Computed values

* ThS2(001) on top of rhombohedral Al2O3(0001): r2SCAN+rVV10 separation work 1.27 J m-2, shortest interfacial contact distance 2.16 angstrom, interface dipole 1.92 eV
* Cu(110) on top of cubic ZrO2(110): r2SCAN+rVV10 (remark: this method failed a lab check: work of separation) separation work 1.92 J m-2
* WC(10-10) on top of Hf(10-11): r2SCAN+rVV10 separation work 5.43 J m-2, shortest interfacial contact distance 2.16 angstrom, Φ(WC) − Φ(Hf) 1.50 eV
* MoP(0001) on top of TiTe2(0001), lattice match 2: r2SCAN+rVV10 separation work 2.16 J m-2, shortest interfacial contact distance 2.62 angstrom, Φ(MoP) − Φ(TiTe2) -0.820 eV
* NiAl(110) bonded to LaScO3(100): r2SCAN+rVV10 (remark: this method failed a lab check: a work of adhesion's change between two substrates) ideal work of separation (W_sep) 1.54 J m-2, min(W_sep, 2γ_metal) 1.54 J m-2, equilibrium wetting angle θeq 103 degrees
* CuScO2(10-10) on top of WSe2(0001): r2SCAN+rVV10 separation work 0.388 J m-2, shortest interfacial contact distance 2.76 angstrom, interface dipole 0.0486 eV
* VIr3(100) on top of ZnAl2Se4(100): r2SCAN+rVV10 (remark: this method failed a lab check: work of separation) separation work 2.48 J m-2
* C2/m Zn2V2O7(110) on P2/c GdTaO4(010): r2SCAN+rVV10 separation work 1.85 J m-2, shortest interfacial contact distance 2.01 angstrom, interface dipole -0.0291 eV
* Sn(100) on top of NdGa2(10-12), lattice match 4: r2SCAN+rVV10 separation work 1.80 J m-2, shortest interfacial contact distance 2.71 angstrom, Φ(Sn) − Φ(NdGa2) 1.35 eV
* Cu3Au(111) bonded to V-terminated V2AlC(0001): r2SCAN+rVV10 ideal work of separation (W_sep) 4.01 J m-2, min(W_sep, 2γ_metal) 3.26 J m-2, equilibrium wetting angle θeq 0 degrees, equilibrium interface separation deq 2.21 angstrom
* Cd(0001) bonded to Ti2N(111): r2SCAN+rVV10 ideal work of separation (W_sep) 1.63 J m-2, min(W_sep, 2γ_metal) 0.919 J m-2, equilibrium wetting angle θeq 0 degrees, equilibrium interface separation deq 2.55 angstrom
* Pd(100) on top of Cr5B3(001): r2SCAN+rVV10 separation work 5.52 J m-2, shortest interfacial contact distance 2.47 angstrom, Φ(Pd) − Φ(Cr5B3) 0.796 eV
* K2O(110) on top of CdTe(110): r2SCAN+rVV10 separation work 0.968 J m-2, shortest interfacial contact distance 2.16 angstrom, interface dipole -3.18 eV
* F-43m CdTe(110) on P43212 Y2Ge2O7(101), fit 2: r2SCAN+rVV10 separation work 0.704 J m-2, shortest interfacial contact distance 2.22 angstrom, interface dipole 0.244 eV
* ZnSe(110) on top of CdSnP2(110): r2SCAN+rVV10 separation work 1.30 J m-2, shortest interfacial contact distance 2.31 angstrom, interface dipole 0.0872 eV
* RuAs2(010) on top of InVO4(011): r2SCAN+rVV10 separation work 0.854 J m-2, shortest interfacial contact distance 1.79 angstrom, interface dipole -0.582 eV
* ZrAl3(001) on top of LaZn(110): r2SCAN+rVV10 separation work 2.29 J m-2, shortest interfacial contact distance 2.58 angstrom, Φ(ZrAl3) − Φ(LaZn) 1.13 eV
* P4/nmm SnO(001) on R-3m KErTe2(0001): r2SCAN+rVV10 separation work 0.211 J m-2, shortest interfacial contact distance 3.67 angstrom, interface dipole 1.83 eV
* Ag(111) on top of K2PtCl6(111): r2SCAN+rVV10 (remark: this method failed a lab check: work of separation) separation work 0.649 J m-2
* La2SiO5(100) on top of AgCuS(001): r2SCAN+rVV10 separation work 0.939 J m-2, shortest interfacial contact distance 1.98 angstrom, interface dipole -2.12 eV
* Ti5Se4(100) on top of Rh(111): r2SCAN+rVV10 separation work 2.35 J m-2, shortest interfacial contact distance 2.22 angstrom, Φ(Ti5Se4) − Φ(Rh) -1.70 eV
* VP(10-10) on top of Ru(10-10), lattice match 2: r2SCAN+rVV10 separation work 4.33 J m-2, shortest interfacial contact distance 2.21 angstrom, Φ(VP) − Φ(Ru) -0.0187 eV
* Na(110) on top of Fe3Al(110): r2SCAN+rVV10 separation work 1.36 J m-2, shortest interfacial contact distance 2.88 angstrom, Φ(Na) − Φ(Fe3Al) -1.82 eV
* Cmcm Hf3AlN(001) on Pmc21 ScAlN2(100) [wurtzite (11-20)]: r2SCAN+rVV10 (remark: this method failed a lab check: work of separation) separation work 2.53 J m-2
* Mg(0001) on top of PtSn(10-10): r2SCAN+rVV10 separation work 1.62 J m-2, shortest interfacial contact distance 2.75 angstrom, Φ(Mg) − Φ(PtSn) -0.667 eV
* Tl(0001) on CaO(001) (rock salt structure): r2SCAN+rVV10 (remark: this method failed a lab check: a work of adhesion's change between two substrates) ideal work of separation (W_sep) 0.510 J m-2, min(W_sep, 2γ_metal) 0.512 J m-2, equilibrium wetting angle θeq 84.7 degrees
* F-43m ZnTe(110) on P42/nmc HfO2(100): r2SCAN+rVV10 separation work 0.621 J m-2, shortest interfacial contact distance 1.96 angstrom, interface dipole 1.09 eV
* BeTe(110) on top of Ge(110): r2SCAN+rVV10 separation work 1.60 J m-2, shortest interfacial contact distance 2.24 angstrom, interface dipole -0.406 eV
* ScAl3C3(10-10) on top of MoSe2(0001), lattice match 2: r2SCAN+rVV10 separation work 0.422 J m-2, shortest interfacial contact distance 2.63 angstrom, interface dipole -0.123 eV
* FeCo(110) on top of TaN(10-10) [P-62m]: r2SCAN+rVV10 separation work 3.91 J m-2, shortest interfacial contact distance 2.02 angstrom
* Sn(100) bonded to Mo2C(111): r2SCAN+rVV10 ideal work of separation (W_sep) 2.52 J m-2, min(W_sep, 2γ_metal) 1.19 J m-2, equilibrium wetting angle θeq 0 degrees, equilibrium interface separation deq 1.53 angstrom
* Nd2O2S(0001) on top of BaSnO3(100): r2SCAN+rVV10 separation work 1.54 J m-2, shortest interfacial contact distance 2.00 angstrom, interface dipole 0.0973 eV